First-principles data

Task: estimate the DFT-LDA result for tetragonal MnNi₂Si in P4/mmm, No. 123 (remark: doubtful: the average over energy may be far from the value at the Fermi level itself, and can even change the other way).
Answer: mean density of states in a window of roughly ±0.4 eV centred on E_F 0.765 states/eV per atom